First-principles data

At the DFT (r2SCAN) level, Ti2RuNiSb2 (I-42d) shows a lattice constant a of 6.019 Å, a lattice constant c of 12.00 Å, a density of 7.622 g/cm³, a mean distance to the nearest neighbour of 2.575 Å and a shortest distance between two atoms of 2.562 Å. According to DFT (PBEsol), FeCo3Ga2 (P4/mmm) has a lattice constant a of 2.840 Å and a lattice constant c of 8.434 Å. At the DFT (r2SCAN) level, substitutional Cl on the S site in cubic zinc sulphide (site fraction 1/16) shows a lattice constant a of 5.435 Å, a mean distance from the doped site to its 4 nearest neighbours of 2.570 Å and a change in volume per atom of 2.891 %. According to DFT (r2SCAN), substitutional Pt on the Au site in TiCo4Au (F-43m) (site fraction 1/4) (remark: doubtful) has a lattice constant a of 6.712 Å, a mean distance from the doped site to its 16 nearest neighbours of 2.792 Å and a change in volume per atom of -0.754 %. At the DFT (r2SCAN) level, Pt4Ni3 (R3) shows a lattice constant a of 7.075 Å and a lattice constant c of 6.580 Å. At the DFT (r2SCAN) level, Sc6MoAs2 (P-62m) shows a lattice constant a of 7.310 Å, a lattice constant c of 4.016 Å, a density of 4.606 g/cm³, a mean distance to the nearest neighbour of 2.819 Å and a shortest distance between two atoms of 2.697 Å. According to DFT (PBEsol), VCrFeSi (F-43m) has a lattice constant a of 5.647 Å, a density of 6.892 g/cm³, a mean distance to the nearest neighbour of 2.445 Å and a shortest distance between two atoms of 2.445 Å. According to DFT (r2SCAN), Hf substituting for Zr in Mg2ZrRh4Ge (P4/mmm) (1 in 4) has a lattice constant a of 4.323 Å, a lattice constant c of 6.391 Å, a mean distance from the doped site to its 14 nearest neighbours of 2.889 Å and a change in volume per atom of -0.285 %. At the DFT (r2SCAN) level, substitutional N on the C site (next to 6 Ti) in ordered Zr0.5Ti1.5C (P-3m1) (site fraction 1/12) shows a lattice constant a of 6.230 Å, a lattice constant c of 5.084 Å, a mean distance from the doped site to its 6 nearest neighbours of 2.115 Å and a change in volume per atom of -0.640 %. At the DFT (r2SCAN) level, substitutional Ga on the Al site in PdNi4AlP (P4/mmm) (site fraction 1/4) shows a lattice constant a of 3.621 Å, a lattice constant c of 6.357 Å, a mean distance from the doped site to its 12 nearest neighbours of 2.607 Å and a change in volume per atom of 0.168 %. At the DFT (r2SCAN) level, substitutional Bi on the Mo site in majindeite (Mg2Mo3O8) (site fraction 1/6) shows a lattice constant a of 6.035 Å, a lattice constant c of 10.14 Å and a mean distance from the doped site to its 6 nearest neighbours of 2.259 Å. At the r2SCAN+rVV10 level, ZrPtSe2Te2 (P-3m1) shows a lattice constant a of 3.890 Å and a lattice constant c of 12.07 Å.